Computed values

Task: estimate the r2SCAN result for Zr4PtAu3 (Cm).
Answer: electrons per atom (filled shells, Zr 4d) 3.0, band centre from the Fermi level (filled shells, Zr 4d) -2.43 eV, electrons per atom (filled shells, Pt 5d) 8.8, band centre from the Fermi level (filled shells, Pt 5d) -4.05 eV, electrons per atom (filled shells, Au 5d) 9.4 and band centre from the Fermi level (filled shells, Au 5d) -5.66 eV

Task: estimate the r2SCAN result for Y4Rh2CuGa (P4/mmm).
Answer: electrons per atom (filled shells, Y 4d) 2.1, band centre from the Fermi level (filled shells, Y 4d) -2.22 eV, electrons per atom (filled shells, Rh 4d) 8.4, band centre from the Fermi level (filled shells, Rh 4d) -2.35 eV, electrons per atom (filled shells, Cu 3d) 9.7 and band centre from the Fermi level (filled shells, Cu 3d) -3.19 eV

Q: What does r2SCAN give for orthorhombic YSc5Pt6 (Cmmm, orthorhombic)?
A: The electrons per atom (filled shells, Y 4d) is 2.2, the band centre from the Fermi level (filled shells, Y 4d) is -3.32 eV, the electrons per atom (filled shells, Sc 3d) is 1.8, the band centre from the Fermi level (filled shells, Sc 3d) is -3.03 eV, the electrons per atom (filled shells, Pt 5d) is 9.0 and the band centre from the Fermi level (filled shells, Pt 5d) is -3.76 eV.

Q: What does r2SCAN give for rhombohedral RbKLiAlF6 (R-3m, rhombohedral)?
A: The electrons per atom (filled shells, Rb 4p) is 5.9, the band centre from the valence band top (filled shells, Rb 4p) is -6.43 eV, the electrons per atom (filled shells, K 3p) is 6.0, the band centre from the valence band top (filled shells, K 3p) is -9.32 eV, the electrons per atom (filled shells, Al 3p) is 0.5 and the band centre from the valence band top (filled shells, Al 3p) is -2.76 eV.

Q: What does r2SCAN+U give for triclinic Ca3V2Si3O12 (P-1, triclinic)?
A: The electrons per atom (filled shells, V 3d) is 3.1, the band centre from the valence band top (filled shells, V 3d) is -2.44 eV, the electrons per atom (filled shells, Si 3p) is 0.9, the band centre from the valence band top (filled shells, Si 3p) is -6.04 eV, the electrons per atom (filled shells, O 2p) is 5.2 and the band centre from the valence band top (filled shells, O 2p) is -4.38 eV.

Task: estimate the r2SCAN result for tetragonal ordered BaGa2Sn0.5Ge1.5 (P-4m2, tetragonal).
Answer: electrons per atom (filled shells, Sn 5s) 1.4, band centre from the Fermi level (filled shells, Sn 5s) -7.40 eV, electrons per atom (filled shells, Sn 5p) 2.8, band centre from the Fermi level (filled shells, Sn 5p) -3.35 eV, electrons per atom (filled shells, Ge 4s) 1.4 and band centre from the Fermi level (filled shells, Ge 4s) -8.59 eV

Task: estimate the r2SCAN+rVV10 result for orthorhombic TlCuPuSe3 (Cmcm, orthorhombic).
Answer: electrons per atom (filled shells, Tl 6s) 1.9, band centre from the valence band top (filled shells, Tl 6s) -4.46 eV, electrons per atom (filled shells, Tl 6p) 0.9, electrons per atom (filled shells, Cu 3d) 9.7, band centre from the valence band top (filled shells, Cu 3d) -2.12 eV and electrons per atom (filled shells, Pu 6d) 2.5

Q: What does r2SCAN give for PtCuGa (P3m1)?
A: The electrons per atom (filled shells, Ga 4p) is 2.4 and the band centre from the Fermi level (filled shells, Ga 4p) is -4.71 eV.

Q: What does r2SCAN give for YMg2Ge (P4/mmm)?
A: The electrons per atom (filled shells, Y 4d) is 2.7, the band centre from the Fermi level (filled shells, Y 4d) is -2.08 eV, the electrons per atom (filled shells, Ge 4s) is 1.5, the band centre from the Fermi level (filled shells, Ge 4s) is -8.67 eV, the electrons per atom (filled shells, Ge 4p) is 3.6 and the band centre from the Fermi level (filled shells, Ge 4p) is -2.62 eV.

Q: What does r2SCAN give for tetragonal Pd4AuZn5 (P4/mmm, tetragonal)?
A: The electrons per atom (filled shells, Pd 4d) is 9.6, the band centre from the Fermi level (filled shells, Pd 4d) is -3.39 eV, the electrons per atom (filled shells, Au 5d) is 9.8, the band centre from the Fermi level (filled shells, Au 5d) is -5.15 eV, the electrons per atom (filled shells, Zn 3d) is 10 and the band centre from the Fermi level (filled shells, Zn 3d) is -7.61 eV.

Task: estimate the r2SCAN result for NiRh2Sn4 (C2/m).
Answer: electrons per atom (filled shells, Ni 3d) 8.9, band centre from the Fermi level (filled shells, Ni 3d) -1.77 eV, electrons per atom (filled shells, Rh 4d) 8.5, band centre from the Fermi level (filled shells, Rh 4d) -2.42 eV, electrons per atom (filled shells, Sn 5s) 1.5 and band centre from the Fermi level (filled shells, Sn 5s) -7.30 eV

Task: estimate the r2SCAN result for ZrTaGaC (P-6m2).
Answer: electrons per atom (filled shells, Zr 4d) 2.9, band centre from the Fermi level (filled shells, Zr 4d) -2.91 eV, electrons per atom (filled shells, Ta 5d) 3.8, band centre from the Fermi level (filled shells, Ta 5d) -3.40 eV, electrons per atom (filled shells, Ga 4s) 1.2 and band centre from the Fermi level (filled shells, Ga 4s) -6.33 eV

Task: estimate the r2SCAN result for hexagonal ZrNiAs (P-6m2, hexagonal).
Answer: electrons per atom (filled shells, Zr 4d) 3.1, band centre from the Fermi level (filled shells, Zr 4d) -2.63 eV, electrons per atom (filled shells, Ni 3d) 8.8, band centre from the Fermi level (filled shells, Ni 3d) -2.30 eV, electrons per atom (filled shells, As 4s) 1.5 and band centre from the Fermi level (filled shells, As 4s) -12.41 eV

Task: estimate the r2SCAN result for hexagonal SrRh2Ga3 (P6/mmm, hexagonal).
Answer: electrons per atom (filled shells, Rh 4d) 8.5, band centre from the Fermi level (filled shells, Rh 4d) -2.55 eV, electrons per atom (filled shells, Ga 4s) 1.1, band centre from the Fermi level (filled shells, Ga 4s) -6.99 eV, electrons per atom (filled shells, Ga 4p) 2.2 and band centre from the Fermi level (filled shells, Ga 4p) -3.54 eV

Q: What does r2SCAN give for CuGaSn (R-3m)?
A: The electrons per atom (filled shells, Sn 5s) is 1.5, the band centre from the Fermi level (filled shells, Sn 5s) is -7.32 eV, the electrons per atom (filled shells, Sn 5p) is 2.6 and the band centre from the Fermi level (filled shells, Sn 5p) is -3.65 eV.

Task: estimate the r2SCAN result for monoclinic MnPdAs (P2_1/m, monoclinic).
Answer: electrons per atom (filled shells, As 4p) 3.8 and band centre from the Fermi level (filled shells, As 4p) -4.08 eV